Calculated properties

At the HSE06-D3(BJ)//r2SCAN+rVV10 level, the reaction Hf(CH3)* + F* + Al(CH3)3(g) → Hf(CH3)2* + AlF(CH3)2(g) at the added Hf atom (originally bonded to 6 F) on HfF4(100) with one added HfF4 unit (1.52 nm^2 surface supercell) (remark: not checked against measurements) shows a ΔE_uptake of the ligand of 0.42 eV.
At the ωB97M-V//r2SCAN+rVV10 level, the reaction Al* + F* + CH3SH(g) → Al(SCH3)* + HF(g) at a top Al atom (originally bonded to 5 F) on surface site with coordination number 5 on α-AlF3(01-12) (1.92 nm^2 surface supercell) (remark: not checked against measurements) shows a ΔE_uptake of the ligand of 0.70 eV.
At the r2SCAN+rVV10 level, the reaction Zn* + F* + HI(g) → ZnI* + HF(g) at a top Zn atom (originally bonded to 4 F and 1 O) on fluorinated wurtzite ZnO(10-10) with 11.9 F/nm² (1.34 nm^2 surface supercell) (remark: not checked against measurements; the surface is metastable, as it has a lower form) shows a ΔE_uptake of the ligand of -0.89 eV.
At the RPBE//r2SCAN+rVV10 level, the reaction Hf(NMe2)2* + F* + Ga(NMe2)3(g) → Hf(NMe2)3* + GaF(NMe2)2(g) at a top Hf atom (originally bonded to 5 F and 1 O) on F-covered amorphous HfO2 (6.7 F atoms/nm²) (1.19 nm^2 surface supercell) (remark: not checked against measurements; one patch of a glass that a learned potential made; the surface is metastable, as it has a lower form) shows a ΔE_uptake of the ligand of 0.85 eV.
According to ωB97M-V//r2SCAN+rVV10, the reaction HfBr* + F* + HBr(g) → HfBr2* + HF(g) at a top Hf atom (originally bonded to already come out onto the surface, 6.3 Å from its site, and has 6 F) on fluorinated (-111) facet of m-HfO2 carrying 18.3 F per square nanometre (after surface restructuring, in a cell of 1.31 nm²) (remark: not checked against measurements; the surface has many rebuilt forms, and lower ones may exist; the surface is metastable, as it has a lower form) has a ΔE_uptake of the ligand of 0.25 eV.
At the r2SCAN+rVV10 level, the reaction Zr* + F* + Ga(NMe2)3(g) → Zr(NMe2)* + GaF(NMe2)2(g) at the added Zr atom (originally bonded to 6 F) on β-ZrF4(100) with one added ZrF4 unit (1.54 nm² cell) (remark: not checked against measurements) shows a ΔE_uptake of the ligand of 0.01 eV.
According to rev-vdW-DF2//r2SCAN+rVV10, the reaction Al* + Hdmae(g) → Al(dmae)* + H* (on O) (dmae = 2-dimethylaminoethoxide) at a top Al atom (originally bonded to 3 O) on unmodified α-Al2O3(0001) surface (1.37 nm^2 surface supercell) (remark: not checked against measurements) has a ΔE_uptake of the ligand of -3.24 eV.
According to rev-vdW-DF2//r2SCAN+rVV10, the reaction Ti(HCOO)2* + HCOOH(g) → Ti(HCOO)3* + H* (on O) at a top Ti atom (originally bonded to 5 O) on bare anatase TiO2(101) (1.55 nm² cell) (remark: not checked against measurements; a state may be metastable) has a ΔE_uptake of the ligand of -0.61 eV.
According to ωB97M-V//r2SCAN+rVV10, the reaction Hf(HCOO)2* + F* + HCOOH(g) → Hf(HCOO)3* + HF(g) at a top Hf atom (originally bonded to 6 F) on amorphous form of HfF4 (1.39 nm^2 surface supercell) (remark: not checked against measurements; one site of one small amorphous model) has a ΔE_uptake of the ligand of -0.23 eV.
At the ωB97M-V//r2SCAN+rVV10 level, the reaction Sc(acac)2* + F* + Sn(acac)2(g) → Sc(acac)3* + SnF(acac)(g) at a top Sc atom (originally bonded to 5 F) on (100) ScF3 at the fivefold site (1.62 nm^2 surface supercell) (remark: not checked against measurements; a state may be metastable; crowded by its periodic images; includes a rearrangement of the surface) shows a ΔE_uptake of the ligand of 1.48 eV.
At the r2SCAN+rVV10 level, the reaction InI* + F* + HI(g) → InI2* + HF(g) at a top In atom (originally bonded to 6 F) on InF3(01-12) surface (1.17 nm^2 surface supercell) (remark: not checked against measurements; a state may be metastable) shows a ΔE_uptake of the ligand of 0.02 eV.
According to r2SCAN+rVV10, the reaction AlCl* + F* + SiCl4(g) → AlCl2* + SiFCl3(g) at a top Al atom (originally bonded to 4 F and 2 O) on amorphous form of AlOF (after surface restructuring, in a cell of 1.39 nm²) (remark: not checked against measurements; a state may be metastable; one site of one small amorphous model) has a ΔE_uptake of the ligand of -0.08 eV.
At the HSE06-D3(BJ)//r2SCAN+rVV10 level, the reaction GaCl2* + F* + HCl(g) → GaCl3* + HF(g) at a top Ga atom (originally bonded to 3 N and 3 F) on GaN(0001), with three F for every four top Ga atoms (1.40 nm^2 surface supercell) (remark: not checked against measurements; a state may be metastable; the polar slab has an unscreened field) shows a ΔE_uptake of the ligand of -0.53 eV.
According to r2SCAN+rVV10, the reaction Ga(SCH3)2* + F* + CH3SH(g) → Ga(SCH3)3* + HF(g) at a top Ga atom (originally bonded to 3 F and 2 O) on fluorinated β-Ga2O3(010), θ(F) = 11.6 nm⁻² (1.37 nm^2 surface supercell) (remark: not checked against measurements; a state may be metastable; the surface is metastable, as it has a lower form) has a ΔE_uptake of the ligand of 0.20 eV.
According to rev-vdW-DF2//r2SCAN+rVV10, the reaction Sn(CH3)* + F* + CH4(g) → Sn(CH3)2* + HF(g) at a top Sn atom (originally bonded to 5 O and 1 F) on fluorinated rutile SnO2(110) slab with 9.3 surface F per nm² (1.29 nm^2 surface supercell) (remark: not checked against measurements; a state may be metastable; sensitive to the slab's thickness) has a ΔE_uptake of the ligand of 2.83 eV.
According to r2SCAN+rVV10, the reaction Mg* + CH3OH(g) → Mg(OCH3)* + H* (on O) at a top Mg atom (originally bonded to 5 O) on pristine MgO(100) surface (1.41 nm^2 surface supercell) (remark: not checked against measurements; a state may be metastable) has a ΔE_uptake of the ligand of 0.44 eV.